Calculations on BeTe (F-43m) with r²SCAN+rVV10 yield an average volume per atom of 22.4 Å³ per atom.